Q: What does PBEsol Born-Oppenheimer dynamics with relativistic knock-on kinematics give for GaP (Cd knock-on, strain +0.8%)?
A: The threshold electron beam energy for displacement damage is 275 keV.

Task: estimate the VASP (LDA) result for Tl knocked out of GaAs at −1.7% strain.
Answer: threshold electron beam energy for displacement damage 712 keV, Frenkel pair formation energy 5.03 eV, energy barrier for return 0.364 eV and pair relaxation volume ΔV_rel -6.14 Å3